DFT results

mTASK predicts that BaIrPtS₆ (P312, #149) has an electronic density of states near the Fermi level (within about 0.2 eV) of 0.874 states/eV per atom.
rVV10 predicts that Y₃CoAl₃Si₂ (P-62m, #189) (+4.5% shear deformation between [0001] and [1-100]) has an electronic density of states near the Fermi level (within about 0.2 eV) of 0.300 states/eV per atom, a ΔE vs. the undeformed cell of 11.66 meV/atom and a shear stress of 4.369 GPa.
OFR2 predicts that ZrIrCo₄ (F-43m, #216) (+1.5% axial strain in the [001] direction) has an electronic density of states near the Fermi level (within about 0.2 eV) of 1.137 states/eV per atom, a spin polarisation of the electronic states near the Fermi level of -60.54 % and a max. atomic spin moment ms of 1.537 μ_B.
hybrid DFT (HSE06) gives Pt2Cu7 (P-31m) an electronic density of states near the Fermi level (within about 0.2 eV) of 0.293 states/eV per atom.
rev-vdW-DF2 gives Sc₂Se (P-3m1, #164) an electronic density of states near the Fermi level (within about 0.2 eV) of 0.981 states/eV per atom.
DFT (r2SCAN) predicts that ThCr2Si2-type BaRh₂As₂ (-1% axial strain in the [001] direction) has an electronic density of states near the Fermi level (within about 0.2 eV) of 0.687 states/eV per atom, a ΔE vs. the undeformed cell of 0.606 meV/atom and a uniaxial stress (tension positive) of -0.674 GPa.
DFT (r2SCAN) predicts that FePt₂Ni₄ (C2/m, #12) has an electronic density of states near the Fermi level (within about 0.2 eV) of 0.937 states/eV per atom, a spin polarisation of the electronic states near the Fermi level of -68.69 % and a max. atomic spin moment ms of 3.258 μ_B.
BLYP gives CoPd5 (Cmmm) (at 7.5 GPa) an electronic density of states near the Fermi level (within about 0.2 eV) of 1.406 states/eV per atom, a spin polarisation of the electronic states near the Fermi level of -56.31 % and a max. atomic spin moment ms of 2.108 μ_B.